DFT results

formula	system	method	shortest W–C bond length (central atom to ligand) [Å]	longest W(center)–C(ligand) distance [Å]	W–P distance [Å]	smallest C–W–C bond angle [degrees]	largest C–W–C bond angle [degrees]	θ$_{min}$(C–W–P) [degrees]
gaseous W(CO)4(PMe3)	name: tetracarbonyl(trimethylphosphine)tungsten	ωB97X-D3(BJ)	1.929	2.047	2.471	89	177	89